Calculated properties

crystal; symmetry; method; result
Sr2MgCu2Zn; Ibam; r²SCAN; resistivity times mean free path along worst axis 36.7 ×10⁻¹⁶ Ω m²
BaCa2LaTe4; P2/m; r2SCAN+rVV10; "colour CIELAB (L*) 49; colour CIELAB (a*) 1; colour CIELAB (b*) -14; colour CIELAB (C*) 14"